{"compound": "BaCu3S3", "space_group": "No. 223", "system": "neutral sulfur interstitial (S_i), vs. pure elements, 28 atoms/cell", "method": "PBEsol", "formation energy [eV]": 0.9}
{"compound": "Mg2RhSi", "space_group": "No. 194", "system": "neutral rhodium-site vacancy (V_Rh), vs. pure elements, 32 atoms/cell", "method": "optB86b-vdW", "remark": "doubtful: it includes the strain energy of another functional's geometry", "formation energy [eV]": 3.5}
{"compound": "Ta6W5Ru", "space_group": "No. 71", "system": "neutral tungsten-site vacancy (V_W) (site 1 of 3), vs. pure elements, 24 atoms/cell", "method": "HSE06", "remark": "doubtful: it includes the strain energy of another functional's geometry", "formation energy [eV]": 3.1}
{"compound": "Ti2Al", "space_group": "No. 189", "system": "neutral aluminum-site vacancy (V_Al), 36-atom cell, Al-rich growth conditions", "method": "SG4", "remark": "doubtful: it includes the strain energy of another functional's geometry", "formation energy [eV]": 3.5}
{"compound": "Ir", "space_group": "No. 12", "system": "neutral nitrogen interstitial (N_i), vs. pure elements, 27 atoms/cell", "method": "PBEsol", "formation energy [eV]": 3.1}
{"compound": "MgSc5Pt4", "space_group": "P4/mmm", "system": "neutral Mg-on-Sc antisite (site 1 of 3), 40-atom cell, from the pure elements", "method": "r²SCAN", "formation energy [eV]": 0.6}
{"compound": "Ca2PdIn", "space_group": "P4/mmm", "system": "neutral Ca-on-Pd antisite, 32-atom cell, from the pure elements", "method": "PET-OMat-S (machine-learned potential)", "remark": "doubtful: it relaxed to a cell whose proportions differ from the given one's by over 8%", "formation energy [eV]": 2.0}
{"compound": "Cu6SnO8", "space_group": "No. 225", "system": "neutral tin-on-copper antisite defect (Sn_Cu), vs. pure elements, 30 atoms/cell", "method": "PBEsol", "formation energy [eV]": -0.6}